Simulation summary

We ran PET-OMat-S (machine-learned potential) on monoclinic As1 Ga5 Sb4 [Cm, No. 8] and found that its formation energy is -0.17 eV per atom.
When rhombohedral Al1 Co1 (11-20) [R-3m, No. 166] (6.8 Å slab) is calculated with DFT-PBE, the calculated band gap is 0.00 eV. In experiments on bulk Al1 Co1 (Pm-3m), the band gap is 0 eV (metallic, no gap).
We ran PBE+D3(BJ) on sulfur at the nitrogen position (site 4 of 8) in monoclinic Ge3 N8 Si3 [Cc, No. 9] (on 1 of 16 sublattice sites) (remark: doubtful: it includes the strain energy of another functional's geometry) and found that its substitution energy is 3.90 eV.
We ran SevenNet-l3i5 (machine-learned potential) on Zn3STe2 [I-4m2] and found that its elastic constant C44 is 31.66 GPa, its Poisson's ratio (Hill average) is 0.316, its longitudinal speed of sound in a polycrystal is 3.999 km/s, its transverse speed of sound in a polycrystal is 2.074 km/s and its elastic Debye temperature is 232.4 K.
When zinc-blende SiGe (110) [F-43m, No. 216] (5.9 Å thick hydrogen-passivated film) is calculated with DFT-r2SCAN, the ionization energy is 4.85 eV.
We ran DFT-r2SCAN on tantalum at the vanadium position in D022 VAl3 [I4/mmm, No. 139] (20% Ta-doped) and found that its density of states within about 0.4 eV of the Fermi level is 0.192 states/eV per atom.
When neutral tungsten on the titanium site in rhombohedral C2 Ti1 W1 [R-3m, No. 166] (28-atom simulation cell, with respect to the elemental phases) is calculated with DFT-PBE, the formation energy is 2.56 eV.
We ran DFT-r2SCAN on monoclinic Al6 As4 P1 Sb1 [Cm, No. 8] and found that its calculated band gap is 1.61 eV.
We ran DFT-PBE on rock-salt PbSe (110) (11.0 Å slab) and found that its electron affinity is 4.33 eV. Experiment gives PbSe (Fm-3m) an electron affinity of 4.2 eV.
We ran DFT (LDA) on YNi2Pt3 [Cmmm] and found that its density of states within about 0.4 eV of the Fermi level is 0.911 states/eV per atom, its largest spin moment on one atom is 0.000 μB and its energy of mixing from YNi5 and YPt5 in the P6/mmm structure is -78.17 meV/atom.
When the (010) surface of Ba2LaNbO6 [C2/m] (6.1 Å film) is calculated with DFT-PBE, the electron affinity is 1.58 eV.
When Sc2MgS4 [Fd-3m] is calculated with PET-OMAD-S (machine-learned potential), the shear modulus (Hill average) is 22.34 GPa, the Young's modulus (Hill average) is 60.66 GPa, the elastic constant C11 is 89.84 GPa, the elastic constant C12 is 61.64 GPa and the elastic constant C44 is 30.42 GPa.
When neutral fluorine at an interstitial site in 2H-AlP (36-site supercell, μ_Al at the Al-rich limit) is calculated with DFT (LDA) (remark: doubtful: it includes the strain energy of another functional's geometry), the formation energy is -2.35 eV.
We ran DFT-PBEsol on indium at the magnesium position (site 1 of 2) in hexagonal Mg1 S1 [P6_3mc, No. 186] (on 1 of 16 sublattice sites) (remark: doubtful: the moment doesn't fit the electron count, so bands are partly filled on this k-mesh) and found that its calculated widest gap near the Fermi level is 2.288 eV and its calculated gap between filled and empty levels is 0.000 eV.
When the (110) surface of L10 AuCu [P4/mmm] (4.0 Å film) is calculated with WC (remark: doubtful: it includes the strain energy of another functional's geometry), the surface energy is 1.36 J/m².
When α-PbO2-type SnO2 (010) [Pbcn, No. 60] (11.7 Å slab) is calculated with DFT-PBE, the ionization energy is 7.24 eV. When SnO2 (P42/mnm) is measured, the ionisation energy is 8.6 eV.
When neutral germanium on the tin site (site 1 of 2) in monoclinic Ge1 N4 Si1 Sn1 [Pm, No. 6] (28-atom supercell) is calculated with DFT-PBEsol, the mean outward shift of the defect site's first shell of neighbours is -0.167 Å and the largest shift of a host atom is 0.264 Å.
When the neutral magnesium vacancy in hexagonal Mg1 Te1 [P6_422, No. 181] (24-atom supercell) is calculated with DFT-r2SCAN (remark: doubtful: the moment doesn't fit the electron count, so bands are partly filled on this k-mesh), the net spin moment of the cell is 1.422 μB and the largest spin moment on one atom is 0.153 μB.
We ran DFT-PBE on TaV4 [C2/m] and found that its density of states within about 0.2 eV of the Fermi level is 1.650 states/eV per atom.
We ran PBE+D3(BJ) on trigonal Al1 Cu2 In1 O4 (10-10) [P-3m1, No. 164] (13.3 Å slab) and found that its ionization energy is 4.86 eV.
We ran DFT (LDA) on a neutral Ga vacancy in B2 NiGa [Pm-3m] (32-atom cell) and found that its density of states within about 0.4 eV of the Fermi level is 0.508 states/eV per atom.
When a sheet of hexagonal GaTe (3-layer) is calculated with rev-vdW-DF2, the mean distance to the nearest neighbour is 2.571 Å, the height between the outermost atoms is 21.90 Å and the mean spacing of the layers is 8.444 Å.
When hexagonal Al1 Ge1 Sr1 (11-20) [P-6m2, No. 187] (12.9 Å slab) is calculated with DFT-PBEsol, the surface energy is 0.90 J/m².
When the neutral molybdenum vacancy in orthorhombic Mo1 Si6 W2 [C222, No. 21] (36-atom supercell) is calculated with DFT-PBE, the mean outward shift of the defect site's first shell of neighbours is -0.076 Å and the largest shift of a host atom is 0.120 Å.
We ran WC on rhombohedral Pb2 S1 Se1 (11-20) [R-3m, No. 166] (4.2 Å slab) (remark: doubtful: it includes the strain energy of another functional's geometry) and found that its surface energy is 0.34 J/m².
We ran DFT-r2SCAN on monoclinic Ga6 N5 P1 [Cm, No. 8] and found that its lattice constant a is 17.17 Å, its lattice constant b is 3.287 Å, its lattice constant c is 5.374 Å and its β of the conventional cell is 90.29 °.
We ran DFT-PBEsol on niobium at the rhenium position in tetragonal Cs1 Ga1 O6 Re2 [P4/mmm, No. 123] (on 1 of 6 sublattice sites) and found that its lattice constant a is 5.915 Å, its lattice constant c is 3.801 Å, its mean distance from the doped site to its 6 nearest neighbours is 2.054 Å and its change in volume per atom is 0.648 %.
We ran SevenNet-0 (machine-learned potential) on Li2Al2SiGe3O12 [P1] and found that its formation energy is -2.29 eV per atom.
When rhombohedral C1 Ge3 Si4 [R3m, No. 160] is calculated with GFN1-xTB (tight binding), the density of states within about 0.4 eV of the Fermi level is 0.146 states/eV per atom.
We ran MACE-MPA-0 (machine-learned potential) on the neutral antimony vacancy (site 4 of 6) in trigonal Al1 Ga5 Sb6 [P3m1, No. 156] (36-atom simulation cell, with respect to the elemental phases) and found that its formation energy is 2.44 eV.
When a (100) film of As1 Be1 Li1 (approximately 9 Å thick, indexed in the unit cell of the ordered structure) is calculated with DFT-PBE, the lattice constant a is 3.753 Å, the lattice constant b is 6.217 Å, the mean distance to the nearest neighbour is 2.376 Å and the height between the outermost atoms is 7.715 Å.
When 6H-SiC [P63mc] is calculated with DFT-PBEsol, the calculated widest gap near the Fermi level is 1.906 eV and the calculated gap between filled and empty levels is 1.906 eV. Measurements on it find a band gap of 3.0 eV (6H, 300 K, indirect).